Simulation summary

| crystal | case | functional | remark | unit-cell parameter frozen at the single-layer value [Å] | change in the potential step ΔV = V(vacuum above) − V(vacuum below) [mV] | magnitude of ΔP_2D/2 on switching (out-of-plane dipole per unit area) [pC/m] | sliding energy barrier [meV per unit cell] | interlayer sliding barrier per unit area [meV Å⁻²] | critical shear stress for interlayer sliding [MPa] |
|---|---|---|---|---|---|---|---|---|---|
| a parallel bilayer of MoS2 sliding from AbA BcB to AbA CaC stacking | under a vertical pressure of 4 GPa, sites lettered from the bottom, anions in capitals | DFT (LDA) | not checked against measurements | 3.120 | 274.1 | 1.213 | 46.56 | 5.522 | 1544 |